## MnGaSn (I4/mmm, #139), (101) face, terminated by a half layer of Mn over Sn
r²SCAN results
work function Φ: 4.20 eV

## ScMn2 (Cmcm, #63), (001) face, terminated by a half layer of Mn over Sc
r²SCAN results
work function Φ: 3.09 eV